DFT results

r²SCAN predicts that Co4GaMn2 in R-3m has a largest atomic moment of 3.11 μB, a magnetisation of 1.66 T, a size of the spin polarisation at Fermi level of 5 % and a lead of parallel spins over the best other order of 23 meV per magnetic atom.

r²SCAN gives B4Fe3MnPt in P4_2mc a density of 9.30 g/cm³, an energy above competing phases of 52 meV/atom, a cohesive energy of 5.59 eV/atom and a states at Fermi level of 0.47 per eV per atom.

PBEsol gives MnTh2N3 in Immm a formation energy of -1.48 eV/atom.

r2SCAN+rVV10 gives BaF5Sb in Pbcm a density of 4.95 g/cm³, an energy above competing phases of -67 meV/atom and a cohesive energy of 4.66 eV/atom.

AFQMC on cohesion (against r2SCAN) gives NaCl-type BaS a correction by AFQMC to the cohesive energy of -0.02 eV per atom.

r2SCAN+rVV10 predicts that Ga2Se4Sr in I422 has a density of 4.88 g/cm³, an energy above competing phases of 20 meV/atom and a cohesive energy of 3.90 eV/atom.

r²SCAN predicts that B6K in Pm-3m (no spin) has a density of 2.31 g/cm³, a cohesive energy of 5.51 eV/atom and a states at Fermi level of 0.17 per eV per atom. In the lab, B6K (cubic, Pm-3m) shows a density of 2.28 g/cm³ (theoretical density).

r2SCAN+rVV10 predicts that As3NbNi2 in P6_3/mmc has a formation energy of -0.48 eV/atom.

r2SCAN+DMFT at 600 K with a fixed double counting predicts that C2Cr2PTa in P6_3/mmc (double counting: fixed, bands: r2scan, kelvin: 600) has a magnetic ions' share of the states at the poorer edge of the gap by DMFT, taken as 0 if there is no gap or a wide band sets it of 0.00 %.

PBEsol predicts that C9Cr5NaSe8 in C2/m has a magnetic moment of 0.00 μB/atom.

r²SCAN predicts that YInTiO5 in Pnma has a computed band gap of 3.56 eV.

r2SCAN+U predicts that BaTi2O4 in P-1 has a largest atomic moment of 0.65 μB, a magnetisation of 0.00 T and a lead of parallel spins over the best other order of -18 meV per magnetic atom.

r²SCAN gives a (110) slab of FePdSi in Pnma a work function of 4.49 eV.

r2SCAN+U gives MgO6PdV2 in P1 a formation energy of -2.16 eV/atom.

r²SCAN predicts that a (211) slab of Fe4Si2Zr in Pnnm has a work function of 4.30 eV.

r²SCAN predicts that ordered Ga1.5Al0.5O3 in P-1 has a formation energy of -2.39 eV/atom.